First-principles data

[r²SCAN] Ni4Os (space group Immm) (remark: doubtful: the average over energy may be far from the value at the Fermi level itself, and can even change the other way): density of states within about 0.2 eV of the Fermi energy = 1.118 states/eV per atom
[PBEsol] TaAuH6 (space group R-3m): mean atomic volume = 6.8 Å³/atom
[optB88-vdW] InNi2La2 (space group P4/mbm), under biaxial strain of +3.6% in the (100) plane: density of states within about 0.2 eV of the Fermi energy = 0.776 states/eV per atom
[GFN1-xTB (tight binding)] In5GaAl2N2P6 (space group Cm): mean atomic volume = 22.2 Å³/atom
[r2SCAN+rVV10+SOC] Mo2IrAg2Pt3 (space group Pmm2), -2% uniaxial strain along [001]: density of states within about 0.2 eV of the Fermi energy = 0.854 states/eV per atom
[r²SCAN] Au2MnSiS3Te (space group Cm) (remark: doubtful: it includes the strain energy of another functional's geometry): formation energy per atom = -0.36 eV/atom
[CHGNet 0.3.0 (machine-learned potential)] Fe2Ba2OSe2Cl2 (space group I4/mmm) (remark: without LO-TO splitting): highest Γ-point phonon frequency = 252 cm⁻¹
[PBEsol+DMFT] CoGaF6 (space group R-3), +1.5% strain along [0001], no Poisson relaxation: maximum dynamically screened moment of a d shell in the paramagnetic state = 3.821 μB, largest instantaneous d-electron local moment = 3.842 μB
[r²SCAN] Lu6Te2S (space group C2/m): average Lu-site bond length (6 nearest neighbors) = 3.191 angstrom
[PBEsol+DMFT] Heusler AlCo2Nb: maximum dynamically screened moment of a d shell in the paramagnetic state = 0.549 μB, largest instantaneous d-electron local moment = 1.707 μB, quasiparticle mass enhancement = 1.999
[PBEsol+D3(BJ)] C22H12Se4 (space group P-1): electron effective mass m* = 1.96 m0
[HSE06+D3] C6H11Cl3O2 (space group P21/c), at 1 gigapascals: distance from O to its farthest first-shell neighbor = 0.990 angstrom, relative volume change = -7.111 %